DFT results

| Crystal | Space group | Case | observed | Functional | Remark | Theoretical band gap [eV] |
|---|---|---|---|---|---|---|
| Sn₃PtS₈ | #164 | - | - | HSE06+D3 | - | 2.4 |
| Ir₃Ga₂Al(101) slab | #123 | 8.6 Å slab | - | MS1 | - | 0.0 |
| CsLiZrF6 | P312 | (11-20) surface, 5.5 Å film | - | HSE06 | - | 8.9 |
| Fe₄PdPt₄ | #139 | - | - | HISS | - | 0.0 |
| Cd3SSe2 | Cc | (010) surface, 6.4 Å film | - | HSE06 | - | 2.4 |
| ZrAuIn(11-20) slab | #194 | 9.6 Å slab | - | HSE06 | - | 0.0 |
| Zr₄Pd₄SnGeSi₂ | #6 | - | - | HLE16 | - | 0.5 |
| Zn3Hg3Se4Te2 | Cm | - | - | HSE06 | - | 0.6 |
| TaNb2Si2 | P4/mbm | (101) surface, 12.3 Å film | - | HSE12 | - | 0.0 |
| GdCd₃ | #194 | - | - | HISS | - | 0.0 |
| CaLaIrZn | C2 | - | - | r2SCAN+SOC | - | 0.0 |
| Hf4PdCu | P4/mmm | (110) surface, 11.2 Å film | - | HSE06 | - | 0.0 |
| FeAsSe(010) slab | #14 | 8.7 Å slab | bulk FeAsSe (arsenopyrite type, P21/c): band gap = 0.6 eV (ceramic, thermal gap, from data at 600-900 K, resistivity versus temperature) | HISS | - | 0.3 |
| NiF₃(11-20) slab | #148 | 4.8 Å slab | - | vdW-DF | - | 0.3 |
| Ta₂SnO₆(110) slab | #12 | 14.1 Å slab | - | HSE06 | doubtful: the cells may differ in a second way, such as a distortion that only some of them made, so their differences needn't come from the stated change | 3.7 |
| Ta₂Ti | #194 | - | - | r2SCAN | - | 0.0 |
| TaCoAl | P-62m | - | - | mBEEF | - | 0.0 |
| Ba2LaRuS5O | I4mm | - | - | HSE06 | not the ground state; doubtful | 0.2 |
| HPbOI | Pnma | - | - | sX-LDA | - | 3.3 |
| FeCoTe₄ | #10 | 2D slab, 2L | - | HSE12 | - | 0.0 |
| SrPb₂Te₃ | #12 | - | - | HSE12s | - | 1.7 |
| CaMn₂NP(100) slab | #63 | 5.3 Å slab | - | HSE06 | - | 0.0 |
| SnPbSeTe | #5 | - | - | HSE06 | - | 0.3 |
| Mn₂AlSi(100) slab | #139 | 7.5 Å slab | - | r2SCAN | - | 0.0 |